[r2SCAN+D3(BJ)] hexagonal Hg3AsSe3SI (space group P63mc), 2D form, number of layers: 1: formation energy from the elements = -0.17 eV per atom
[PBE] Cd4ZnTe5 (space group Imm2), (100) surface, 4.6 Å film: average nearest-neighbor distance ⟨dNN⟩ = 2.715 Å, distance between the top and bottom atomic planes of the slab = 2.939 Å, min. internuclear distance = 2.592 Å
[PBEsol] monoclinic Cr3Fe4 (100) surface (space group C2/m), 12.4-Å-thick slab (remark: doubtful): net magnetization = 1.35 Bohr magnetons per atom
[HSE06@PBE] paratellurite (TeO2), (001) slab, 9.3-Å-thick slab: CBM depth below vacuum = 2.49 eV
[PBEsol] B3 ZnO, Al on the Zn site, substituted fraction x = 1/16: unit-cell parameter a = 4.548 Å, mean distance between the dopant and its 4 nearest neighbours = 1.800 Å, relative change in volume per atom = -0.144 %
[r2SCAN+D3(BJ)] InTe, Cd on the In site in a sheet, substituted fraction x = 1/18 (remark: doubtful: it includes the strain energy of another functional's geometry): substitution energy E_sub = 0.89 eV
[PBE] orthorhombic HfTiSi2 (space group Pmn21), Zr on the Hf site, dopant: Zr, 12.5%: D(E) averaged from about 0.4 eV below to about 0.4 eV above EF = 0.350 states/eV per atom
[PBE] La2Ir2I (space group P63/mmc), neutral I vacancy, 30-atom cell: average nearest-neighbor outward relaxation at the defect site = -0.022 Å, largest displacement magnitude among host-lattice atoms = 0.036 Å
[PBEsol] orthorhombic NiSi2P3 (100) surface (space group Imm2), 10.5-Å-thick slab: work function φ = 5.31 eV
[r2SCAN+D3(BJ)] monoclinic BiSb3S2Te4 (010) surface (space group Cm), 8.3-Å-thick slab: computed lowest direct band-gap energy E_dir = 1.192 eV
[PBEsol] rhombohedral Sc2GaAlO6 (space group R3), neutral missing Al atom, 40-atom supercell, elemental reference states: E_f = 12.13 eV
[LDA] hexagonal V3Ta2NbC6 (space group P-6) (remark: doubtful: it includes the strain energy of another functional's geometry): formation energy from the elements = 0.00 eV per atom
[PBE] CdGeBrCl5, sheet (remark: doubtful): hole eff. mass (directional harmonic avg.) = 3.022 m_e
[HSE06@PBE] trigonal HgS (space group P3221), Bi on the S site, substituted fraction x = 1/12 (remark: doubtful): computed max. energy gap near EF = 0.816 eV [experimental value: undoped HgS (α (cinnabar, hexagonal), P3121): band gap = 2.0 eV]
[r²SCAN] hcp Tb (space group P63/mmc), (0001) surface, 5.6 Å film (remark: doubtful: it includes the strain energy of another functional's geometry): specific surface energy = 0.74 J/m^2
[revPBE+D3(BJ)] Ca2Cl3Br (space group P-6m2), (11-20) surface, 9.4 Å film: VBM depth below vacuum = 6.03 eV